orthorhombic Rh2Si(0 1 1) surface (space group #62), outer planes as cut: Rh2/Si2/Si2/Rh2 at depths of 0.0/0.1/1.1/1.3 Å, axes: 5.5 × 3.9 × 7.4 Å by r2SCAN+rVV10//rev-vdW-DF2 (remark: not checked against measurements) => surface formation energy (at mid-range chemical potentials) 2.50 J/m²
gas-phase dissociative electron attachment e⁻ + IrMe(CO)2 → Ir(CO)2 + CH3⁻ by r2SCAN-D4//ωB97X-D3(BJ) (remark: not checked against measurements) => thermochemical reaction threshold ΔE(0 K) 2.50 eV